Computed values

Compound & Symmetry & Case & Functional & Mean in-plane tensile surface stress [N/m] \\
\hline
(1114)-oriented La$_{3}$Ni$_{4}$P$_{4}$O$_{2}$ surface & I4/mmm & top layer P, then LaNi$_{2}$P & r²SCAN & 0.4 \\
(100)-oriented Ti3P-type La$_{3}$Ge surface & - & top layer La, then Ge & r²SCAN & 0.7 \\
(101)-oriented AgCd$_{2}$GaSe$_{4}$ surface & I$\bar{4}$2m & top layer half a plane of Ag, then Se & r2SCAN+rVV10 & -0.1 \\
CuZn2AlSe4 & I-42m & (101) surface, ending in half a plane of Cu over Se & r²SCAN & -0.1 \\
(111)-oriented PbZrF$_{6}$ surface & Cmme & top layer half a plane of F, then F, half a plane of F and Pb & r²SCAN & 0.5 \\
(100)-oriented infinite-layer SrCuO$_{2}$ surface & P4/mmm & top layer half a plane of CuO, then SrO & r²SCAN & 2.3 \\
CuMn2O4 & I41/amd & (101) surface, ending in half a plane of Mn over Cu & r²SCAN & -0.5 \\
MnF3 & C2/c & (10-1) surface, ending in F over MnF & r2SCAN+U & 0.4 \\
(111)-oriented CsCl-type MgPd surface & - & top layer half a plane of Pd, then Mg & r²SCAN & 1.2 \\
(001)-oriented LaPS surface & Pnma & top layer S, then S and La & r²SCAN & 2.3 \\
(101)-oriented SmIrSb surface & Pnma & top layer Sm, then SmIr & r²SCAN & 0.2 \\
Ca3In2P4 & Pnnm & (010) surface, ending in Ca over P & r²SCAN & -0.1 \\
(100)-oriented Ni$_{19}$Ge$_{12}$ surface & C2 & top layer Ni$_{6}$Ge$_{3}$, then Ge & r²SCAN & 2.4 \\
(111)-oriented SnO surface & Cmce & top layer SnO, then O & r2SCAN+rVV10 & -0.1 \\
(010)-oriented Ba$_{3}$ScBi$_{3}$ surface & P2$_{1}$/c & top layer Bi, then Ba, half a plane of Ba, half a plane of Ba and ScBi$_{2}$ & r2SCAN+rVV10 & 0.1 \\
BiIn3Te2 & I4/mmm & (110) surface, ending in BiIn3Te2 over BiIn3Te2 & r2SCAN+rVV10 & 0.8 \\
(100)-oriented TmRuB$_{2}$ surface & Pnma & top layer Ru, then 2 B & r²SCAN & 0.3 \\
Sn2Nb2O7 & C2/m & (010) surface, ending in Sn over 2 O & r²SCAN & 0.8 \\
(001)-oriented AgFe(SO$_{4}$)$_{2}$ surface & C2/m & top layer half a plane of Ag, then O & r2SCAN+U & -0.2 \\
(111)-oriented V$_{3}$Co$_{20}$B$_{6}$ surface & Fm$\bar{3}$m & top layer 3 Co, then 3 Co and 3 B & r²SCAN & 1.8 \\
(100)-oriented Ba$_{12}$Ga$_{3}$O$_{4}$ surface & Im$\bar{3}$ & top layer half a plane of O, then 2 Ba & r2SCAN+rVV10 & -0.2 \\
(10$\bar{1}$7)-oriented Ca$_{4}$MgSe$_{5}$ surface & R$\bar{3}$m & top layer half a plane of Se, then Ca, Se, Ca, Se and Mg & r2SCAN+rVV10 & 0.7 \\
(0001)-oriented SrAuAl$_{4}$Ge$_{2}$ surface & R$\bar{3}$m & top layer half a plane of Sr, then Ge & r²SCAN & 0.5 \\
W$_{3}$O$_{7}$(PO$_{4}$) & P2$_{1}$2$_{1}$2$_{1}$ & (011)-oriented surface, top layer WO (out of WO$_{2}$), then O (out of WO$_{2}$) and OP & r²SCAN & -1.4 \\